| Formula | Space group | System | Method | Remark | Result |
|---|---|---|---|---|---|
| Rb₃Ca₂Cl₇ | I4/mmm | - | r2SCAN+rVV10 | - | hole eff. mass (directional harmonic avg.) 2.127 m0 |
| GeSb₂S₂Te₂ | R3m | +1% biaxial strain in the (0001) plane | rVV10 | - | hole eff. mass (directional harmonic avg.) 0.456 m0; strain energy per atom 1.413 meV atom⁻¹; average of the two in-plane principal stresses (tension taken as positive) 0.793 GPa |
| ordered NaBeAs₀.₅Sb₀.₅ | P6̄m2 | - | LDA (VWN) | - | hole eff. mass (directional harmonic avg.) 0.306 m0 |
| Cu₄TiS₄ | I4̄2m | - | optB88-vdW | - | hole eff. mass (directional harmonic avg.) 1.452 m0 |
| Na₂Mg₂CS | P4mm | +0.75% biaxial strain in the (001) plane | r2SCAN | - | hole eff. mass (directional harmonic avg.) 0.951 m0 |
| MgGeSn₂N₄ | C2 | +1.5% shear strain between [001] and [010] | PBE | - | hole eff. mass (directional harmonic avg.) 0.837 m0; strain energy per atom 0.350 meV atom⁻¹; shear stress 0.494 GPa |
| Ba2SrTi3O9 | Pm | - | LDA | doubtful | hole eff. mass (directional harmonic avg.) 1.264 m0 |
| Li₅AgTe₃ | P6̄2m | - | r2SCAN | - | hole eff. mass (directional harmonic avg.) 0.568 m0 |
| MgZn₂O₃ | Cm | +1.2% biaxial strain in the (100) plane | r2SCAN | - | hole eff. mass (directional harmonic avg.) 0.851 m0; strain energy per atom 2.000 meV atom⁻¹; average of the two in-plane principal stresses (tension taken as positive) 2.318 GPa |
| Cd₂TiSnO₆ | R3 | - | PBE | - | hole eff. mass (directional harmonic avg.) 1.273 m0 |
| LaScO3 | C2/m | at 3 GPa | PBE | doubtful | hole eff. mass (directional harmonic avg.) 1.944 m0 |
| ScAlO₃ | C2/m | -2.25% biaxial strain in the (001) plane, other dimensions held | PBEsol | - | hole eff. mass (directional harmonic avg.) 1.971 m0 |
| MgHfSi₂O₇ | C2 | +2.4% biaxial strain in the (010) plane, other dimensions held | PBE | - | hole eff. mass (directional harmonic avg.) 2.632 m0; strain energy per atom 13.12 meV atom⁻¹; average of the two in-plane principal stresses (tension taken as positive) 7.086 GPa |
| ordered W₀.₅Mo₀.₅O₃ | Pm | +3.6% biaxial strain in the (001) plane, other dimensions held | optB88-vdW | doubtful | hole eff. mass (directional harmonic avg.) 2.023 m0 |
| ordered AlP₀.₇₅Sb₀.₂₅ | Cm | +2.4% shear strain between [010] and [001] | PBEsol | doubtful | hole eff. mass (directional harmonic avg.) 0.281 m0 |
| ordered AlP₀.₈As₀.₂ | Imm2 | -3% uniaxial strain along [100] | WC | - | hole eff. mass (directional harmonic avg.) 0.407 m0; strain energy per atom 7.404 meV atom⁻¹; σ (uniaxial, tension positive) -3.782 GPa |